Calculated properties

Crystal & Symmetry & System & lab value & Functional & Result \\
\hline
cubic perovskite BaNbO3 & - & uniaxial strain ∥ [110]: +0.75% & - & DFT (PBE) & calculated density 6.581 g/cm3; average nearest-neighbor distance 2.230 Å; shortest O nearest-neighbour distance 2.057 Å; longest O–neighbour distance in the first coordination sphere 2.065 Å; average strain perpendicular to the loading direction -0.213 % \\
CdCoO3 & No. 221 & - & - & DFT (PBEsol) & calculated density 7.164 g/cm3; average nearest-neighbor distance 2.006 Å; a-axis length 3.705 Å; minimum distance from Co to any other atom 1.852 Å \\
Zr5SiN8 & No. 166 & - & - & DFT (PBEsol) & calculated density 5.632 g/cm3; average nearest-neighbor distance 2.039 Å; a-axis length 6.385 Å; c-axis length 14.94 Å; average distance from the Zr site to the atoms in its nearest-neighbour shell 2.153 Å \\
A15 Ta3Si & - & uniaxial strain ∥ [110]: +3% & unstrained Ta3Si (PTi3 type, P42/n): density = 14.11 g/cm³ & DFT (PBE) & calculated density 13.92 g/cm3; average nearest-neighbor distance 2.640 Å; shortest Ta nearest-neighbour distance 2.551 Å; longest Ta–neighbour distance in the first coordination sphere 3.216 Å; average strain perpendicular to the loading direction -0.922 % \\